Simulation summary

Rb2ZrCl4Br2 (C2/m), substitutional Y on the Zr site (Y_Zr), substitution level 1/4 by B1WC (remark: doubtful) → total spin magnetic moment of the cell 1 μB
Be2H4BNO3F2 (R3), substitutional Si on the B site (Si_B), substitution level 1/4 by rVV10 → total spin magnetic moment of the cell 1 μB, largest local spin magnetic moment μ_spin 0.131 μB